According to r²SCAN, harmonic, Mg4Al3Cr4SbS16 (P2/m) (element: Sb) has a one-dimensional root-mean-square displacement of antimony at 298 K from r2SCAN of 0.091 angstrom.